Computed values

With DFT (r2SCAN), we obtain for tantalum trialuminide (No. 139) (D022 structure, in tension along [110], other stresses relaxed) a bond distance r_Ta–Al (bond with the largest elongation, ε_tensile = 12.5%) of 3.049 Å, a bond distance r_Ta–Al (bond with the largest elongation, ε_tensile = 15%) of 3.117 Å, a bond distance r_Ta–Al (bond with the largest elongation, ε_tensile = 17.5%) of 3.185 Å, a bond distance r_Ta–Al (bond with the largest elongation, ε_tensile = 20%) of 3.252 Å and a bond distance r_Ta–Al (bond with the largest elongation, ε_tensile = 22.5%) of 3.320 Å.